Zr3Cu2 in P4/mmm
functional: r²SCAN
magnetic polarization J: 0.16 T
spin polarization of the density of states at the Fermi level: 12 %

YScCmSbO<sub>7</sub> in No. 74
functional: r²SCAN
energy offset ΔE to the next same-spin valence band: 0.45 eV

manganese sulfide (Mn<sub>5</sub>S<sub>6</sub>) in No. 163
functional: r²SCAN
average QTAIM charge of Mn: 1.30 e
average QTAIM charge of S: -1.08 e

Hf<sub>2</sub>WO<sub>4</sub>(PO<sub>4</sub>)<sub>2</sub> in No. 60
functional: r²SCAN
electron DOS effective mass: 7.3 m₀
effective DOS N<sub>c</sub> (T = 300 K): 5e+20 cm⁻³
energy separation between the two lowest conduction bands: 0.00 eV
m<sub>h</sub>*: 13 m₀
density of states effective mass of holes: 10 m₀
effective DOS N<sub>v</sub> (T = 300 K): 7.9e+20 cm⁻³

magnesium iron phosphide (MgFe<sub>4</sub>P<sub>12</sub>) in No. 204
functional: r²SCAN
absorption cross section per unit volume of a small sphere in water from 400 to 700 nm: 4.5 μm²/μm³
absorption cross section per unit volume of a small sphere in water from 700 to 1350 nm: 2.5 μm²/μm³

strontium palladium germanide (Sr<sub>2</sub>PdGe) in No. 38
functional: r²SCAN
(ρλ)_max (worst transport axis): 90.7 ×10⁻¹⁶ Ω m²

Y-Rh-Ag compound Y<sub>3</sub>RhAg in No. 12
functional: r²SCAN
imaginary dielectric function ε<sub>2</sub> (interband only) at 3 eV: 10
imaginary dielectric function ε<sub>2</sub> (interband only) at 5 eV: 6.0

chromium rhodium sulfide (Cr<sub>3</sub>Rh<sub>3</sub>S<sub>8</sub>) in No. 2
functional: r²SCAN
magnetization M: 0.00 μB/atom

Ba3NCl3 in C2/m
functional: r2SCAN+SOC
spin splitting of the valence band: 0.00 meV
valence-band linear Rashba/Dresselhaus spin-splitting coefficient: 0.00 eV Å
conduction band spin-splitting energy: 0.00 meV
conduction band spin splitting parameter α<sub>c</sub>: 0.00 eV Å

La-Ru-In compound La<sub>12</sub>Ru<sub>3</sub>In<sub>2</sub> in No. 139
functional: r²SCAN
imaginary dielectric function ε<sub>2</sub> (interband only) at 3 eV: 13
imaginary dielectric function ε<sub>2</sub> (interband only) at 5 eV: 4.7

calcium cerium zirconium phosphide (Ca<sub>3</sub>Ce<sub>2</sub>ZrP<sub>6</sub>) in No. 12
functional: HSE
calculated E<sub>g</sub>^dir: 1.24 eV
calculated SOC-corrected band gap: 0.68 eV

ordered Zr<sub>0.5</sub>Ti<sub>0.5</sub>Sb<sub>0.5</sub>P<sub>0.5</sub> in No. 186
functional: r²SCAN
wavelength at the reflectance minimum: 500 nm
reflectivity at the bottom of the spectral dip: 45 %